DFT results

When Pb3SnTi2O9 in Pmm2, orthorhombic (+1.2% biaxial strain in the (010) plane) is calculated with PBE (remark: doubtful), the directional harmonic mean hole mass ⟨1/mh*⟩⁻¹ is 0.696 m_0.
When ordered CdTe0.75Se0.25 in P-43m, cubic is calculated with PBEsol, the calculated bandgap is 0.50 eV.